gaseous Rh(EtCp)(C2H4)2⁺, doublet, cation of: (ethylcyclopentadienyl)bis(ethylene)rhodium
functional: ωB97X-D3(BJ)
shortest Rh–C bond length (central atom to ligand): 2.166 Å
longest Rh–C distance from the central atom to a ligand: 2.260 Å
C2H4-Rh-C2H4 angle: 96 degrees
smallest C2H4-Rh-EtCp angle: 130 degrees
largest C2H4-Rh-EtCp angle: 131 degrees

gaseous Rh(MeCp)(C2H4)⁺, doublet, cation of: (ethylene)(methylcyclopentadienyl)rhodium
functional: ωB97X-D3(BJ)
shortest Rh–C bond length (central atom to ligand): 2.124 Å
longest Rh–C distance from the central atom to a ligand: 2.244 Å
C2H4-Rh-MeCp angle: 135 degrees